In2AlGaS6 (R3) by GGA-PBE => density ρ 4.223 g/cc, ⟨d<sub>NN</sub>⟩ 2.443 Å, lattice parameter along the a axis 6.412 Å, unit-cell parameter c 17.18 Å, avg. NN distance at the S site (4 neighbors) 2.570 Å
ordered Nb<sub>0.5</sub>Ta<sub>0.5</sub> (No. 123) by GGA-PBE => density ρ 12.25 g/cc, ⟨d<sub>NN</sub>⟩ 2.765 Å, lattice parameter along the a axis 2.765 Å, unit-cell parameter c 4.855 Å, avg. NN distance at the Nb site (12 neighbors) 3.000 Å